DFT results

| Crystal | Symmetry | Case | Method | Remark | Result |
|---|---|---|---|---|---|
| fluorinated monoclinic HfO2(001), with 7.6 bridging F per nm², after replacing 3.8 O per nm² by 2 F each | - | 1.05 nm² cell | r²SCAN+rVV10 | from a provisional projection; the starting surface has a lower form | average ICOHP of intact back bonds to F and O before modification, for surface Hf that bonds to 1 added F -3.95 eV; mean ICOHP of the unbroken Hf–F and Hf–O backbonds after surface modification (surface Hf bound to 1 of the added F atoms) -4.61 eV |
| free-standing Hf0.5Zr0.5O2 slab (parent phase: antipolar orthorhombic Pbca, orientation: (010), cation layers: 6) | - | indexed on a 10.0 × 5.2 × 5.1 Å cell, Hf and Zr in alternate planes, at -3% biaxial strain, bare | r²SCAN+rVV10 | not checked against measurements; the k-mesh can miss a band edge | electron affinity E_vac − E_C (bulk E_C, avg. of both faces) 3.68 eV |
| gas-phase dissociation InCl2(OPh)⁺ → InCl2⁺ + OPh | - | - | ωB97M-V//ωB97X-D3(BJ) | not checked against measurements | D(0 K) 2.41 eV |
| the gas-phase reaction AlH2(Me-amd) → AlH2 + Me-amd | - | Me-amd: N,N'-dimethylacetamidinate | a collision-limit estimate on PBE0-D3(BJ) with Lindemann falloff | not checked against measurements | log10 of an upper bound on the rate constant in s⁻¹ at 300 °C, in 100 Pa of N2 -25.1 |
| the gas-phase dissociative electron attachment e⁻ + dmbd → CH3C(CH2)CCH2 + CH3⁻ | - | parent molecule: 2,3-dimethyl-1,3-butadiene | CCSD(T)//ωB97X-D3(BJ) | not checked against measurements | thermochemical threshold at 0 K 3.87 eV |
| HCO_ads on ruthenium (10-15) | - | - | r²SCAN+rVV10//rev-vdW-DF2 | the same calculation in rev-vdW-DF2 missed its lab check | formation energy referenced to gas-phase CH4, H2O and H2 0.65 eV |
| dissociative electron capture by gaseous SeO2Cl2 to give SeO2Cl⁻ and atomic chlorine | - | - | r²SCAN-D4//ωB97X-D3(BJ) | not checked against measurements | thermochemical threshold at 0 K -2.36 eV |
| molybdenum phosphide | P-6m2 | freestanding 1.75 nm thick membrane with (0001) surface orientation, made, 11 atomic layers, both faces Mo-terminated, with 5.5 H atoms/nm² adsorbed in an ordered layer on the top face, 300 K, current along [11-20], by projection on atomic spheres | DFT (r2SCAN) | - | layer-resolved ballistic conductance fraction (layer 6 from the top, P plane) 1.0 %; layer-resolved ballistic conductance fraction (layer 7 from the top, Mo plane) 12.6 %; layer-resolved ballistic conductance fraction (layer 8 from the top, P plane) 0.9 %; layer-resolved ballistic conductance fraction (layer 9 from the top, Mo plane) 17.4 %; layer-resolved ballistic conductance fraction (layer 10 from the top, P plane) 0.6 %; layer-resolved ballistic conductance fraction (layer 11 from the top, Mo plane) 17.3 % |
| Nb | Im-3m | interstitial N | RPBE | not checked against measurements | relative formation energy of N (most stable site = 0) 0.00 eV |
| rutile TiO2 with 1 La for Ti and 1 Cl for O in 8 formula units | - | lowest arrangement found, stress-free, space group Imm2, the ideal rutile cell's axes a ≤ b, single domain at 0 K and fixed strain | DFT-PBEsol | the same calculation in r2SCAN+rVV10 missed its lab check; a very soft mode makes the permittivity uncertain along one axis; the cell is polar, so this may be a frozen ferroelectric's response; undoped rutile TiO2 comes out much too soft | average total (electronic + ionic) dielectric constant 56.4; ε_a(0) 64.9; ε_b(0) 64.9; c-axis static dielectric constant 39.5 |
| dissociation of adsorbed CH3OH into adsorbed CH3O and H on F-precovered Mo(110) (10.7 F atoms per nm²) | - | 1.12 nm² cell | harmonic transition-state theory on optB88-vdW//rev-vdW-DF2 | the same calculation in rev-vdW-DF2 missed its lab check on clean surfaces' barriers; the layer has a lower arrangement that the search missed; the barrier may be too high, as the path starts above the reactants' lowest state; counts from the reactant's rearranged layer; the top may be too high, as its layer is in a higher form than the reactant's; any barrier to entering the layer is left out | base-10 logarithm of the reaction probability per incident gas molecule at 300 °C, if not blocked by the layer -0.6 |
| amorphous mixed oxide of indium, gallium and zinc in the atomic proportions 3:1:2 | - | O atom (bonded to 2 In and 1 Zn; 3.96 Å from the defect) at an O vacancy holding one H (charge +1; as H on metal; the missing O was bonded to 2 In and 2 Zn; nearest metals Zn at 1.9 Å, In at 2.1 Å, In at 2.9 Å, Zn at 3.1 Å and Ga at 3.1 Å) | LAK on r²SCAN geometries | such values missed their lab check; a learned potential made the glass | NQCC C_Q for ¹⁷O 4.03 MHz |
| amorphous mixed oxide of indium, gallium and zinc in the atomic proportions 2:3:1 | - | In atom (bonded to 6 O at 2.03 to 2.62 Å), defect-free, quenched sample 2 | HSE06 on r²SCAN geometries | such values missed their lab check, which had only other elements; a learned potential made the glass | ¹¹⁵In NMR quadrupolar coupling parameter C_Q -274 MHz |
| 10-cation-layer free-standing (11-20) slab of hexagonal wurtzite GaN (P63mc) | - | with 1 NH3 taken up on each face per 29 Å² cell | one-shot HSE06 on r²SCAN+rVV10 orbitals and geometries | not checked against measurements | specific surface energy (mean of both faces, relative to the crystal and free NH3 at 0 K) 0.97 J m-2; energy relative to bulk wurtzite (P63mc) and isolated NH3 at 0 K 173.3 meV per cation; reaction energy per NH3 taken up by the bare film (negative if exothermic) -1.615 eV |
| bare bixbyite-type In2O3(111) | - | reaction In* + 3 iPrOH(g) → In vacancy holding 3 H + In(OiPr)3(g) at a top In atom (originally bonded to 5 O), 1.78 nm² cell | RPBE//r²SCAN+rVV10 | r2SCAN+rVV10 missed its lab check on which materials etch | energy of the overall reaction per atom removed 1.32 eV |
| gas-phase reaction AlH2(OSiMe3) → AlH + SiMe3(OH) | - | - | transition-state theory on ωB97M(2)//PBE0-D3(BJ) | not checked against measurements | decadic logarithm of k∞ in s⁻¹ at a temperature of 200 °C -22.2; decadic logarithm of k∞ in s⁻¹ at a temperature of 300 °C -16.0; decadic logarithm of k∞ in s⁻¹ at a temperature of 400 °C -11.7 |
| second transition state in the aqueous cleavage of the Si-N bond of Si(NHSiH3)2(OH)-NHSiH3 (a cluster model of silicon nitride) by acid hydrolysis with H3O⁺ | - | 3 further explicit waters, etchant at 1 mol/L, associative path; at this point: Si-N breaks | ωB97M-V/SMD//B3LYP-D4 | - | Wiberg bond index of the Si–N bond to the leaving group 0.16; IAO partial charge of the central Si 1.82 e; net atomic charge of the leaving N from IAO population analysis -0.98 e |
| wurtzite zinc(II) oxide | - | complex of H at an interstitial site and Cu substituting for Zn (H(i)–Cu(Zn)), charge +1, spin 1/2, about Cs symmetry, nucleus: Zn with 4 O at 1.96 to 2.02 Å, 3.04 Å from the atom with the most spin, mean of 2 alike | PBEsol on HSE06 geometries | - | ⁶⁷Zn quadrupolar coupling constant C_Q 7.12 MHz; spin-up minus spin-down electron count in the atom's Voronoi cell 0.004 electrons |
| amorphous mixed oxide of indium, gallium and zinc in the atomic proportions 2:2:1 | - | O atom (bonded to 1 In and 2 Ga; 3.81 Å from the defect) at interstitial H (charge +1; as a hydroxyl; nearest metals Ga at 2.4 Å, In at 2.5 Å, Ga at 2.5 Å, Zn at 2.6 Å and Ga at 2.9 Å) | DFT (r2SCAN) | such values missed their lab check; a learned potential made the glass | NQCC C_Q for ¹⁷O 4.09 MHz; η (EFG) 0.40 |
| isolated Cu⁰–Pb⁰ atom pair | - | lowest electronic state found, the interaction energy over the bare nuclei's repulsion | scalar-relativistic r²SCAN | not checked against measurements; lacks spin-orbit coupling, which matters here | screening function at an interatomic distance of 1.6 Å 0.000536; screening function at an interatomic distance of 1.8 Å 0.000163; screening function at an interatomic distance of 2 Å -2.27e-05; screening function at an interatomic distance of 2.2 Å -0.000112 |
| pre-reactive complex of MoO2F2 and CH3OH in their gas-phase addition to form MoO(CH3O)(OH)F2 | - | singlet | ωB97M-V//ωB97X-D3(BJ) | not checked against measurements | enthalpy relative to the separated reactants at 298 K -60.8 kJ/mol |
| Ir/Ir(2 ML)/Rh(111) (single adatom, pseudomorphic film) | - | - | RPBE | the same calculation in r2SCAN+rVV10 missed its lab check on metal adatoms; functionals disagree on its spin; the added element's arrangement is assumed | energy change on adsorbing an isolated atom on the surface (negative if bound) -4.786 eV |
| Si_3≡Si• defect near the interface of SiO2 on Si-strained Si0.75Ge0.25(001) | - | 0.8 Å into the Si0.75Ge0.25 from interface 2, total charge -1, reaction: Si-H + H in a bond of the channel → bare Si + H2 | hybrid DFT (HSE06) | one path at one site in one model; the bonds that change differ from those named; this method missed its lab check | energy of the transition state relative to the neutral dangling bond alone, H2 in the gas and an electron at the conduction edge of Si0.75Ge0.25 0.98 eV |
| an O vacancy holding one H in amorphous In-Zn oxide (In:Zn = 1:1) | - | mean over sites, Fermi level at the conduction band minimum, against ½O2 and ½H2 | DFT (r2SCAN) | a learned potential made the glass; not checked against measurements | formation energy in charge state +1 2.56 eV |
| BCl3 on the clean Ti-terminated TiN(111) surface | - | coverage 1.08 per nm², intact | vdW-DF2 | the same calculation in r2SCAN+rVV10 missed its lab check; at best metastable, as a reacted form is lower in r2SCAN+rVV10 | E_ads (negative for stable adsorption) -2.26 eV |
| SbF2 + H⁻ channel of DEA to gaseous SbHF2 | - | - | ωB97M-V//ωB97X-D3(BJ) | not checked against measurements | thermochemical threshold at 0 K 1.90 eV |
| solid C8H24O12Si8 (SMILES C[Si]12O[Si]3(C)O[Si]4(C)O[Si](C)(O1)O[Si]1(C)O[Si](C)(O2)O[Si](C)(O3)O[Si](C)(O4)O1) | - | molecular crystal, space group R-3, 1 formula unit per primitive cell | rev-vdW-DF2 | - | ρ 1.571 g/cm^3; lattice constant a 12.345 Å; lattice constant c 12.904 Å; lowest optical phonon frequency at Γ 35 cm^-1 |
| SiCH2CHCH2 on Co/Si-terminated CoSi(100) | - | - | r²SCAN+rVV10//rev-vdW-DF2 | the same calculation in rev-vdW-DF2 missed its lab check; the slab's lower magnetic state isn't used | formation energy referenced to gas-phase CH4, SiH4 and H2 1.74 eV |
| [Cu(CH3S)(H2O)4]⁺ dissolved in water | - | square pyramidal, doublet, ligand bound by 1 thiol S; ligand, in any protonation state: methanethiolate | B3LYP-D4/C-PCM with 12 explicit outer waters | a structure keeps a stray imaginary mode | mean bond length from Cu to the ligand's thiol S 2.321 Å; ⟨r(Cu–OH2)⟩ 2.123 Å; number of hydrogen bonds accepted from the solute by outer-shell water molecules 8; number of HOH···solute hydrogen bonds from the outer waters 3 |
| F on Se's site in free-standing monolayer 1T-PtSe2 | - | - | r²SCAN+rVV10 + SOC | such values missed their lab check | (+/0) level relative to the valence band maximum 0.40 eV; (+/0) level's depth below the conduction band minimum 1.00 eV; position of the +1/0 defect transition level relative to E_vac -5.36 eV; (0/-) level relative to the valence band maximum 1.37 eV; (0/-) level's depth below the conduction band minimum 0.02 eV; position of the 0/-1 defect transition level relative to E_vac -4.38 eV |
| the reaction CH3CCC(CH3)O* → CH3CCCCH3* + O* on Al-terminated RuAl(100) | - | - | RPBE//rev-vdW-DF2 | not checked against measurements | reaction energy with each species adsorbed separately -0.22 eV |
| the gas-phase dissociative ionization e⁻ + FeBr(CO) → FeBr + CO⁺ + 2 e⁻ | - | - | ωB97M-V//ωB97X-D3(BJ) | not checked against measurements; a ground state's spin is unsure | thermochemical threshold at 0 K 15.82 eV |